First-principles data

HSE gives substitutional bromine on the nitrogen site in a-Si-N-O (40 at.% N and 20 at.% O, balance Si) (site-averaged) (remark: this method failed its lab check in oxides; a learned potential made the glass; only 1 of 6 sites gave a value) a U_eff = E(q+1) + E(q−1) − 2E(q) at q = +1 of -0.02 eV.

HSE gives substitutional tin on the silicon site in a-O-Hf-Si (16.7 at.% Hf and 16.7 at.% Si, balance O) (site-averaged) (remark: this method failed its lab check; a learned potential made the glass) a U_eff = E(q+1) + E(q−1) − 2E(q) at q = -1 of -0.84 eV.

HSE gives a vacant oxygen site in a-O-Hf-Si-N (18.2 at.% Hf, 18.2 at.% Si and 18.2 at.% N, balance O) (site-averaged) (remark: this method failed its lab check in oxides; a learned potential made the glass) a U_eff = E(q+1) + E(q−1) − 2E(q) at q = +1 of -1.07 eV, a U_eff = E(q+1) + E(q−1) − 2E(q) at q = 0 of 1.83 eV and a U_eff = E(q+1) + E(q−1) − 2E(q) at q = -1 of 0.03 eV.

HSE gives P on Si's site in amorphous Si3N4 (mean over sites) (remark: this method failed its lab check in oxides; a learned potential made the glass; only 3 of 6 sites gave a value) a U_eff = E(q+1) + E(q−1) − 2E(q) at q = 0 of -0.60 eV.